First-principles data

We ran r2SCAN+rVV10 on a shorted capacitor of tetragonal (P4mm) PbZr0.5Ti0.5O3 (001) between Rh-ended RhAl(001) electrodes (17 cation planes thick, ending in PbO, ordered alloy, CsCl-type RhAl strained to fit the film, abrupt single-domain model) (remark: not checked against measurements) and found that its mean out-of-plane polar cation–anion off-centring in the bulk material is 0.42 Å.